First-principles data

According to SevenNet-l3i5 (machine-learned potential), Co2PtNi in Amm2 has a bulk modulus of 220 GPa.